First-principles data

| formula | system | functional | remark | reaction energy with each species adsorbed separately [eV] |
|---|---|---|---|---|
| reaction H2O2* → 2 OH* on Ir(111) precovered with 1.9 hfac per nm² | 1.61 nm² cell, hfac: hexafluoroacetylacetonate | RPBE//rev-vdW-DF2 | not checked against measurements; an adsorbed state may be short-lived; the layer rearranges into a higher form than its reference, and a lower one may exist | -1.92 |